Within r²SCAN, AlB2-type VB2 (P6/mmm) is found to have a T_lum (film thickness 10 nm) of 31 %, a width of the hyperbolic region of 0.00 eV and an interband ε_2 averaged over 800–2500 nm of 36. Within r²SCAN, SnMoO4 (I41md) is found to have a ρλ along the worst axis of 206 ×10⁻¹⁶ Ω m² and a degree of transport spin polarisation of 100 %. C9H3N3 (C2/c) was studied in r2SCAN+rVV10, where its mean atoms-in-molecules (AIM) basin volume for C equals 12.3 Å3, its mean atoms-in-molecules (AIM) basin volume for H equals 4.6 Å3 and its mean atoms-in-molecules (AIM) basin volume for N equals 15.8 Å3. BaCaTe2 (I41/amd) was studied in r2SCAN+rVV10, where its main component V_zz of the EFG tensor at Ba equals 4.34 ×10²¹ V/m², its asymmetry parameter of the electric field gradient at Ba equals 0.00, its Ba quadrupolar coupling magnitude equals 24.8 MHz, its highest Ba NQR frequency equals 12.4 MHz, its main component V_zz of the EFG tensor at Ca equals -2.01 ×10²¹ V/m² and its asymmetry parameter of the electric field gradient at Ca equals 0.00.